## P63mc 4H-SiC with 6.25% Cd occupancy of the C sublattice (3.0×10²¹ cm⁻³), neutral dopant in a periodic supercell, hexagonal site with 4 Si neighbors, undoped r2SCAN lattice parameters, 3m site symmetry, without SOC
LAK on r2SCAN geometries results
remark: not checked against measurements; the structure may be peculiar to so small a cell; another form is close in energy, and other methods may prefer it
calculated mean energy of the third-lowest impurity band in the gap (above the valence band edge): 3.13 eV
calculated bottom of the third-lowest impurity band in the gap (above the valence band edge): 2.73 eV
calculated top of the third-lowest impurity band in the gap (above the valence band edge): 3.76 eV
filling of the third-lowest impurity band in the gap: 0.0 %
share on Cd of the third-lowest impurity band in the gap: 28 %
share on Cd's neighbors of the third-lowest impurity band in the gap: 28 %